Computed values

Task: estimate the SCAN+rVV10 result for hexagonal scandium tin nitride (ScSnN) (P-6m2, #187) (at 10 GPa).
Answer: density of states within about 0.2 eV of the Fermi level 0.192 states/eV per atom